At the RPBE ΔSCF on r2SCAN+rVV10 geometries level, a surface Co atom (bonded to 7 Si, and to Si of the adsorbate; 0.4 Å below the adsorbate-free surface's top heavy atom) beside reacted SiF4 (split into F3Si (on Co) and F (on Si)) on clean CoSi<sub>2</sub>(111) with the surface stacking sequence Si/Co/Si (adsorbed at a surface density of 0.91 × 10¹⁴ per cm²) (remark: its lab check passed, but had no case like this; other products may be lower) shows a Co 2p3/2 CLS relative to the substrate component of 0.11 eV.
At the r2SCAN ΔSCF on r2SCAN+rVV10 geometries level, a surface Co atom (bonded to 9 Co, and to C of the adsorbate; level with the adsorbate-free surface's top heavy atom; one of 3 alike) beside the adsorbed product of the step SiMe3* → SiMe2* + Me* (earlier: SiMe3(NMe2) dissociates at its bond to NMe2) on bare (0001)-oriented cobalt surface (adsorbed at a surface density of 1.19 × 10¹⁴ per cm²) (remark: its lab check passed, but had no case like this; the product may have lower forms; about the mean of a spin-split line) shows a Co 2p3/2 CLS relative to the substrate component of -0.08 eV, a Co 2p3/2 initial-state shift vs. the substrate line of -0.12 eV and a final-state (screening) contribution to the Co 2p3/2 binding energy shift from the substrate line of 0.04 eV.